According to HSE06 hybrid DFT, Mn6SbO12 (P-1) has a net spin moment of 1.2 μB/atom.
At the GGA-PBEsol level, C3Hf2Ta2 (R-3m) shows a formation energy of -0.9 eV atom⁻¹.
According to r2SCAN meta-GGA, B2C6Ca (Cmmm) has an elastic shear modulus of 84 GPa and a Young's modulus of 210 GPa.
At the r2SCAN meta-GGA level, Fe5Ga3 (Cmmm) shows a largest atomic magnetic moment of 2.78 μB, a spontaneous magnetization of 1.50 T, an absolute spin polarisation at the Fermi level of 12 % and an energy of the lowest non-ferromagnetic order relative to the ferromagnetic state of 74 meV per magnetic atom.
At the r2SCAN meta-GGA level, MnCo2Ga3 (P4/mmm) shows a formation energy of -0.2 eV atom⁻¹.
According to r2SCAN+rVV10, Bi2In2Sn (C2/m) has a net spin moment of 0.0 μB/atom.
At the the RPA on the bulk modulus (on r2SCAN's orbitals) level, PaPt2Al (P63/mmc) shows a bulk modulus K calculated within the RPA of 197 GPa.
According to r2SCAN meta-GGA, a (1 -1 0)-oriented Mn3Na2O7 surface (P-1) has a surface formation energy of 0.7 J/m^2.
According to r2SCAN+U, Fe3MnO5 (Cmcm) (remark: the magnetic order is undecided) has a largest atomic magnetic moment of 4.15 μB, a spontaneous magnetization of 0.00 T and an energy of the lowest non-ferromagnetic order relative to the ferromagnetic state of -111 meV per magnetic atom.
According to r2SCAN+U, O6VY3 (Ia-3) has a calculated VBM–CBM gap of 1.6 eV.
At the r2SCAN meta-GGA level, Fe3GaSn2 (P6/mmm) shows a net spin moment of 0.0 μB/atom.
At the r2SCAN+rVV10 level, a (11-22)-oriented Fe3Hf2Si surface (P63/mmc) shows an electron work function of 4.0 eV.
At the r2SCAN+DMFT at 600 K level, BaCrF5 (P212121) shows a mean long-time local moment on chromium in dynamical mean-field theory of 2.92 μB.
At the r2SCAN meta-GGA level, AgMgZr2 (P4mm) shows a net spin moment of 0.0 μB/atom.
According to r2SCAN+rVV10, C4H2O3Cl2 (P-1) has an elastic shear modulus of 6 GPa and a Young's modulus of 16 GPa.
According to r2SCAN+U, CuLaO3 (Pm-3m) has a bulk modulus K of 192 GPa.